DFT results

| Formula | Space group | System | Method | Remark | Result |
|---|---|---|---|---|---|
| NbNiO4 | C2/m | - | r²SCAN | - | density of states within about 0.4 eV of the Fermi energy 0.369 states/eV per atom |
| GaSc5N6 | C2/m | neutral Vac_N center (site 2 of 2), 36-atom cell, from the pure elements | r²SCAN | - | formation enthalpy 3.65 eV |
| Ga2TiHf2 | P4/mbm | (100) surface, 6.9 Å film | HSE | doubtful: it includes the strain energy of another functional's geometry | γ_surf 2.27 J m⁻² |
| CsCl-type CuPd | - | Ge_Cu center, 1 in 16 | MS-PBEl | - | density of states within about 0.4 eV of the Fermi energy 0.690 states/eV per atom |
| NaH4O2I | P-1 | Cl_I center, 1 in 6 | HSE | - | substitution energy -0.64 eV |
| Mo2Si3Ge | Amm2 | (010) surface, 6.8 Å film | r²SCAN | - | density of states within about 0.2 eV of the Fermi energy 0.613 states/eV per atom |
| RhSb | Pnma | (001) surface, 6.3 Å film | GGA-PBEsol | - | work function φ 4.46 eV |
| PbTe3 | P4/nmm | (100) surface, 13.4 Å film | HSE12 | doubtful | work function φ 4.63 eV |
| InAg2BaSe4 | I-42m | (100) surface, 10.8 Å film | PET-MAD-S 1.6 (machine-learned potential) | - | γ_surf 0.42 J m⁻² |
| CaCuPtGe2 | I-4m2 | - | HSE | doubtful: it includes the strain energy of another functional's geometry | formation energy -0.61 eV/atom |
| Pb5S2I6 | C2/m | sheet, 3 layers | rVV10 | - | E_vac − E_CBM 4.20 eV |
| thortveitite-type Y2Si2O7 | - | Mn replacing Y, sublattice concentration 1/6 | HSE | - | lattice constant a 6.827 Å; lattice parameter b 8.830 Å; cell parameter along the c axis 4.708 Å; average bond length at the dopant site (6 nearest neighbors) 2.060 Å; volume change per atom -3.416 % |
| GaRu3Sc4 | R-3m | - | r²SCAN | - | formation energy -0.67 eV/atom |
| Zn2Ag4Ca | I4/mmm | - | HSE | doubtful: it includes the strain energy of another functional's geometry | formation energy -0.17 eV/atom |
| Pb6Ca4As6O24BrCl | P-3 | - | r²SCAN | - | CBM effective mass 1.00 m_e |
| Ga3In5Te2Se6 | P1 | Sn_In center (site 1 of 5), 1 in 10 | rVV10 | - | substitution energy 0.89 eV |